{"compound": "rhombohedral perovskite LaAlO3", "system": "Li_{i} migration, path: the lowest for long-range travel, charge +1", "method": "DFT-HSE06", "remark": "rough, as the host's stress is far from linear; depends on the cell's size; not checked against measurements", "lowest principal value of the saddle's elastic dipole less the ground state's orientation average (positive if it expands the crystal) [eV]": -7.9, "middle principal value of the saddle's elastic dipole less the ground state's orientation average (positive if it expands the crystal) [eV]": -4.3, "highest principal value of the saddle's elastic dipole less the ground state's orientation average (positive if it expands the crystal) [eV]": 20.9}
{"compound": "OH/H-terminated AlN(10-10) (one OH on each surface Al, one H on each surface N)", "system": "band of the Al-O stretch of OH bonded to Al (mixed with the motion of the slab's own bonds; one mode per cell) at the reacting site after the step O-H* + Hf(NMe2)4 → O-Hf(NMe2)3* + HNMe2, cell area 0.9 nm²", "method": "r2SCAN+rVV10", "remark": "the product may have lower forms", "mean length of the stretching bonds [Å]": 1.735}
{"compound": "amorphous In-Ga oxide (In:Ga = 2:1)", "system": "In atom (bonded to 6 O at 2.09 to 2.52 Å), defect-free, quenched sample 3", "method": "LAK on r2SCAN geometries", "remark": "such values missed their lab check, which had only other elements; a learned potential made the glass", "quadrupole coupling C_Q of ¹¹⁵In [MHz]": 332}
{"compound": "Ge-H bond cleavage of cluster GeH(SiH3)2-H (SiGe model) by H2O(aq) helped by NH3", "system": "microsolvated by 3 additional H2O, c(etchant) = 1 mol/L, direct path without an adduct", "method": "ωB97M-V/SMD//B3LYP-D4", "remark": "this method missed its lab check; the change with temperature is unreliable; ωB97M-V's barriers for Ge and SiGe are far above those from measured etch rates", "Gibbs energy barrier at 80 °C (largest rise from the reactants or any minimum reached first) [kJ/mol]": 155.9, "log10 of the Eyring rate per bond in s⁻¹ (80 °C, 1 mol/L of etchant)": -10.2}
{"compound": "α-cristobalite SiO2(101) with 4.9 single silanols per nm²", "system": "band of the Hf-O stretch of OH bonded to Hf and Zr (one mode per cell) at the reacting site after the step Zr-O-H* + HfCl4 → Zr-O-HfCl3* + HCl (earlier: ZrCl4 binds at O-H and loses Cl as HCl, then H2O replaces the grafted group's Cl with OH, releasing HCl (three times)), 1.6 nm² cell", "method": "r2SCAN+rVV10", "remark": "the product may have lower forms", "mean length of the stretching bonds [Å]": 2.169, "Cartesian force constant between the bond's two atoms (along the bond) [eV/Å²]": 5.6}
{"compound": "the aqueous conversion of [Zn(NH2OH)3(H2O)3]²⁺ (octahedral, singlet, ligand bound by 1 O on N and 2 amine N, protonated at O on N ×2 and amine N) to [Zn(NH2OH)3(H2O)2]²⁺ (trigonal bipyramidal, singlet, ligand bound by 3 amine N, protonated at O on N ×3)", "system": "balanced by liquid water; ligand, in any protonation state: hydroxylamine", "method": "LC-ωPBE-D3(BJ)/SMD//B3LYP-D4 with no outer waters", "remark": "not checked against measurements", "standard Gibbs energy change at 25 °C [kJ/mol]": 1.0}
{"compound": "gaseous Co(SiH3)(CO)", "system": "name: carbonyl(silyl)cobalt", "method": "G0W0@ωB97X-D3(BJ)//ωB97X-D3(BJ)", "remark": "not checked against measurements", "binding energy of occupied level 1 (counted from the highest, with levels of like energy grouped) [eV]": 8.7, "binding energy of occupied level 2 (counted from the highest, with levels of like energy grouped) [eV]": 8.9, "binding energy of occupied level 3 (counted from the highest, with levels of like energy grouped) [eV]": 9.0, "binding energy of occupied level 4 (counted from the highest, with levels of like energy grouped) [eV]": 10.4, "binding energy of occupied level 5 (counted from the highest, with levels of like energy grouped) [eV]": 10.7, "binding energy of occupied level 6 (counted from the highest, with levels of like energy grouped) [eV]": 10.7}
{"compound": "reaction AlH(N(CH3)2)* → Al(N(CH3)2)* + H* on Al/Cu-terminated θ-CuAl2(101)", "method": "harmonic transition-state theory on optB88-vdW//rev-vdW-DF2", "remark": "the same calculation in rev-vdW-DF2 missed its lab check on barriers", "log10 of the forward rate constant in s⁻¹ (200 °C)": 5.4, "log10 of the forward rate constant in s⁻¹ (300 °C)": 6.7, "log10 of the forward rate constant in s⁻¹ (400 °C)": 7.7, "log10 of the backward rate constant in s⁻¹ (300 °C, per site at unit coverages)": 7.2}